{"formula": "β-Si3N4", "sg": "P63/m", "case": "As on Si's site, charge 0, spin 1/2, about Cs symmetry, nucleus: Si with 4 N at 1.72 to 1.74 Å, 5.87 Å from the atom with the most spin, mean of 2 alike", "xc": "DD-PBE0 on HSE06 geometries", "remark": "this charge is never the stable one", "spin density integrated over the atom's Voronoi cell [electrons]": 0.004}
{"formula": "monoclinic HfO2", "sg": "P21/c", "case": "Ru in an interstitial position, charge -1, spin 1/2, about C1 symmetry, nucleus: Ru with 4 O at 2.04 to 2.28 Å and 5 Hf at 2.59 to 2.76 Å, part of the defect and with the most spin", "xc": "HSE06", "remark": "this charge is never the stable one", "spin density integrated over the atom's Voronoi cell [electrons]": 0.847, "net s-electron spin within the atom's projector augmented-wave sphere [electrons]": 0.018, "Np↑ − Np↓ in the atom's PAW sphere [electrons]": 0.004, "atomic d spin population ρd (PAW sphere) [electrons]": 0.732}
{"formula": "Si", "case": "substitutional Tl dopant, charge 0, spin 1/2, about C3v symmetry, nucleus: Si with 4 Si at 2.35 to 2.36 Å, 3.71 Å from the atom with the most spin, mean of 3 alike", "xc": "r2SCAN on HSE06 geometries", "remark": "probably depends on the cell's size", "spin density integrated over the atom's Voronoi cell [electrons]": 0.028}
{"formula": "4H-SiC", "sg": "P63mc", "case": "P on C's site next to a vacancy of C, 4H polytype, charge 0, spin 1/2, on the hexagonal site of C and the quasi-cubic site of C, about Cs symmetry, nucleus: Si with 3 C at 1.90 to 1.92 Å, with the most spin, mean of 2 alike", "xc": "r2SCAN on HSE06 geometries", "remark": "this charge is never the stable one", "spin density integrated over the atom's Voronoi cell [electrons]": 0.227}
{"formula": "quartz (SiO2)", "sg": "P3221", "case": "substitutional As on the Si site, charge 0, spin 1/2, about C2 symmetry, nucleus: Si with 4 O at 1.61 to 1.62 Å, 3.09 Å from the atom with the most spin, mean of 2 alike", "xc": "DD-PBE0 on HSE06 geometries", "remark": "this charge is never the stable one", "spin density integrated over the atom's Voronoi cell [electrons]": 0.003}
{"formula": "zircon-type HfSiO4", "case": "missing Si atom, charge -3, spin 1/2, about Cs symmetry, nucleus: Hf with 8 O at 1.91 to 2.35 Å, 4.5 Å from the atom with the most spin", "xc": "DD-PBE0 on HSE06 geometries", "remark": "this charge is never the stable one", "spin density integrated over the atom's Voronoi cell [electrons]": 0.001}